Crystal & Space group & Method & E_f [eV per atom] \\
\hline
V₂CrO₆ & C2 & r2SCAN+U & -2.34 \\